DFT results

- NbMo7AsSe in P4mm, (001) surface: r²SCAN+D4 surface energy σ 0.28 J/m2
- Cs4Al2O4(O2) in C2, No. 5, (40-1) facet: r2SCAN surface energy σ 0.50 J/m2
- Ca2GaAlO5(010) surface in Ima2, No. 46: r2SCAN (remark: may be polar) surface energy σ 2.33 J/m2
- NaLaRh2O6 in Pmn21, (120) surface: r2SCAN surface energy σ 1.29 J/m2
- Th3P4(100) surface in I-43d, No. 220: r2SCAN surface energy σ 1.32 J/m2
- LuZrCdTl5(001) surface in P4/mmm, No. 123: r2SCAN surface energy σ 0.71 J/m2
- AgGaOS(110) surface in P21/c, No. 14: r2SCAN surface energy σ 0.34 J/m2
- ordered Hf0.75Ti0.25NiGe(114) surface in I-42m, No. 121, spin-unpolarized: r2SCAN (remark: may be polar) surface energy σ 2.46 J/m2
- Nb6IrSi(100) surface in F4132, No. 210: r2SCAN surface energy σ 2.50 J/m2
- Hg2Se(101) surface in Cmcm, No. 63: r²SCAN+D4 surface energy σ 0.35 J/m2
- Rb4Sr3Bi(CO3)4SF3(010) surface in Pmm2, No. 25: r²SCAN+rVV10 surface energy σ 0.28 J/m2
- NaSrGe2O6 in Fm-3m, (110) surface: r²SCAN+rVV10 surface energy σ 1.20 J/m2